| crystal | case | functional | transition-state interatomic distance of the N–C bond broken in the reaction [Å] | lower bound on the magnitude of the imaginary frequency at the transition state [cm-1] |
|---|---|---|---|---|
| clean Co(0001) | reaction NMe2* → NMe* + CH3* (ligand's decomposition on a metal; following HNMe2 → NMe2* + H), surface supercell of 0.84 nm² | r2SCAN+rVV10 | 1.98 | 596 |